With r²SCAN+rVV10, we obtain for perovskite CaTiO3 with 1 Ga_Ti and 1 Nb_Ti substitutions in 8 formula units (zero-stress geometry in P1, lowest-energy atomic arrangement found, axes chosen so that a_pc ≤ b_pc ≤ c_pc) (remark: this method missed its lab check; functionals disagree on how polar it is; the cell is polar, so this may be a frozen ferroelectric's response) an ω_soft (E ∥ a) of 81 cm⁻¹, a soft-mode frequency (E ∥ b) of 60 cm⁻¹, a polar soft-mode frequency ω_SM along c of 121 cm⁻¹, a relative contribution of the soft mode to the lattice dielectric constant along a of 0.13, a fraction of the b-axis ionic permittivity due to the soft mode of 0.75 and a fraction of the c-axis ionic permittivity due to the soft mode of 0.22.